{"formula": "Th5Pt4Cd", "sg": "P4/mbm", "xc": "DFT-r2SCAN", "density [g/cm³]": 13.63, "energy above competing phases [meV/atom]": 79, "cohesive energy [eV/atom]": 6.35, "states at Fermi level [per eV per atom]": 0.91}
{"formula": "molybdenum pentafluoride", "sg": "C2/m", "xc": "r²SCAN+U+rVV10", "shear modulus [GPa]": 24, "Young's modulus [GPa]": 58}